Simulation summary

bare Ru(0001) versus AlN(0001), with NH2 on three in four of the top Al atoms and NH3 on the rest, initial uptake of (2,4-dimethylpentadienyl)(ethylcyclopentadienyl)ruthenium with no inhibitor, precursor at 10 Pa by transition-state theory on r2SCAN+rVV10 (no better than guessing on published processes) (remark: this method missed its lab check on sticking probabilities; first steps on ideal surfaces, not a film's selectivity; this approach missed its lab check on selectivity; uptake on AlN may be too high; uptake on Ru(0001) may be too high) -> base-10 logarithm of the uptake rate on Ru(0001) relative to AlN at 150 °C 29.4, base-10 logarithm of the uptake rate on Ru(0001) relative to AlN at 250 °C 24.7, base-10 logarithm of the uptake rate on Ru(0001) relative to AlN at 350 °C 21.6